Simulation summary

threefold-coordinated Si atom bonded to two Si and one O, close to the HfO<sub>2</sub>/Si(001) interface, 0.4 Å into the Si from interface 1, the upper (001) face of Si against HfO2, total charge 0, reaction: Si-H + H2O → Si-OH + H2
functional: DFT-HSE06
remark: one path at one site in one model; the reactants have a lower arrangement; the start differs between HSE06 and r2SCAN; not checked against measurements
reactant-state energy measured from the neutral passivated site and a gas-phase H<sub>2</sub>O molecule at infinite separation: 0.02 eV

wurtzite AlN, Ga<sub>Al</sub>–Mg<sub>Al</sub> center, charge 0, spin 1/2, about Cs symmetry, nucleus: Al with 4 N at 1.87 to 1.90 Å, 1.9 Å from the atom with the most spin, mean of 2 alike
functional: PBEsol on HSE06 geometries
remark: the isotropic part lacks core polarization
²⁷Al isotropic hyperfine coupling constant: -15.8 MHz
b(²⁷Al) = (A<sub>∥</sub> − A<sub>iso</sub>)/2: 0.54 MHz

α-Al<sub>2</sub>O<sub>3</sub>(0001) slab with a fluorinated surface holding 10.2 F per nm², ligand transfer F* + SiCl4 → Cl* + SiFCl3, which hands Cl to a top Al atom (originally bonded to 2 O and 2 F; already with 1 Cl in place of as many F), 1.37 nm^2 surface supercell
functional: rev-vdW-DF2//r2SCAN+rVV10
remark: not checked against measurements; the starting surface has a lower form
E<sub>ads</sub> before reaction (negative = bound): -0.25 eV
ΔE from separated reactants to adsorbed products, prior to desorption: 0.56 eV
reaction energy from the separated reactants to the separated products, in the surface's lowest form found: 0.77 eV

GaAs (space group F-43m), Ge substituting for Ga at the Ga-core Lomer edge dislocation, Burgers vector 1/2⟨110⟩, line along ⟨110⟩, glide plane (001), core structure: 5/7 ring, one defect per 16.0 Å of line
functional: DFT-r2SCAN
remark: the crystal between the cell's cores is strongly sheared
nearest-neighbor distance of Ge at the dislocation core, charge state +1: 2.43 Å
net atomic charge of Ge at the dislocation core from Löwdin population analysis, charge state +1: 0.16 e
core-centre distance of the minimum-energy site, charge +1: 2.1 Å
Voronoi excess volume, before segregation, of its most favourable core site at charge +1: 1.9 %

bare Ir(111), ordered monolayer of the phosphonic acid C10H6F17O3P (R-PO(OH)2 → RPO3H* + ½ H2, R = 1H,1H,2H,2H-perfluorodecyl), 2.24 molecules per nm², 1 per cell
functional: optB88-vdW on rev-vdW-DF2 geometries
remark: this kind of calculation missed its lab check; such changes were mostly too negative; noisy by about 0.05 eV
work function change upon coating: -0.87 eV

Ge(100)-(2×1) with every dimer capped by one OH and one H, the OH groups aligned on one side of the row, N atom (in C8H24N4Ta; bonded to 2 C and Ta; one of 4 alike) of the adsorbed product of the step O-H* + Ta(NMe2)5 → O-Ta(NMe2)4* + HNMe2, areal coverage of 0.78 per square nanometer
functional: r2SCAN ΔSCF on r2SCAN+rVV10 geometries
remark: not checked against measurements; the product may have lower forms
N 1s binding energy shift with respect to N bonded to 2 C and Ta in gaseous pentakis(dimethylamido)tantalum, average of 5 such atoms: -0.39 eV
initial-state part of the N 1s shift relative to N bonded to 2 C and Ta in gaseous Ta(NMe2)5, a mean over 5 such atoms: 0.74 eV
final-state effect in the N 1s core-level binding energy shift with respect to N coordinated to 2 C and Ta in gas-phase PDMAT, averaged over 5 such atoms: -1.13 eV

α-cristobalite SiO<sub>2</sub>(101) with 4.9 Q³ silanols/nm², Cl atom (in AlCl; bonded to Al) of the adsorbed product of the step O-H* + O-AlCl2* → (O)2AlCl* + HCl (earlier: AlCl3 monomer binds at O-H and loses Cl as HCl), areal coverage of 0.61 per square nanometer
functional: r2SCAN ΔSCF on r2SCAN+rVV10 geometries
remark: its lab check passed, but had no case like this; the product may have lower forms
Cl 2p3/2 core-level binding energy (CLBE, from the surface's pre-adsorption vacuum level, aligned to one measured peak): 204.94 eV

amorphous Ga-Zn-O with Ga:Zn = 1:1, O atom (bonded to 3 Ga; 3.01 Å from the defect) at interstitial H (charge -1; as a hydroxyl; nearest metals Zn at 2.6 Å, Ga at 2.6 Å, Zn at 2.7 Å, Zn at 2.8 Å and Ga at 2.9 Å)
functional: LAK on r2SCAN geometries
remark: such values missed their lab check; a learned potential made the glass; metals trap two of the electrons
C_Q(¹⁷O): 5.07 MHz